First-principles data

Compound; Space group; Case; Functional; Remark; Workfunction [eV]
BiSc2O; P4/nmm, tetragonal; (100) facet, 10.5 Å film; LDA; -; 3.46
SrBa; Fd-3m, cubic; (001) facet, 9.6 Å film; r2SCAN+SOC; -; 2.40
Ir2UGe2; P4/nmm, tetragonal; (100) facet, 4.1 Å film; LDA; not the ground state; 3.93
Ti2Sr3O6; I4/mmm, tetragonal; (101) facet, 11.5 Å film; HSE06; -; 1.81